Simulation summary

r2SCAN meta-GGA gives ZnBe3Te4 (P-43m, #215) a net magnetic moment of 0.0 μB per atom.
r2SCAN+U predicts that YNi2ScO6 (R3, #146) has a net magnetic moment of 0.2 μB per atom.
r2SCAN meta-GGA predicts that KLiMoO4 (Cc, #9) has a net magnetic moment of 0.0 μB per atom.
r2SCAN+rVV10 predicts that ZnIn2ZrS4 (P2/m) has a net magnetic moment of 0.0 μB per atom.